Crystal & System & Functional & Remark & Lower limit of log10 of the uptake rate on Cu(111) over that on SiOCH (350 °C) & Upper limit of log10 of the uptake rate on Cu(111) over that on SiOCH (350 °C) \\
\hline
pristine Cu(111) against a methylated amorphous SiO₂ model of SiOCH bearing 2.8 Si-CH₃ and 1.4 OH groups per nm² & initial uptake of HfCl4 after the inhibitor acetic acid (100 Pa; a full layer wherever it stays), precursor at 10 Pa & transition-state theory on rev-vdW-DF2//r²SCAN+rVV10 (no better than guessing on published processes) & this method missed its lab check on sticking probabilities; first steps on ideal surfaces, not a film's selectivity; one patch of a glass that a learned potential made; the limits are for a further step that takes 1 s or no time; the slab may have a lower form; this approach missed its lab check on selectivity; uptake on Cu(111) is rough & -4.3 & 6.7 \\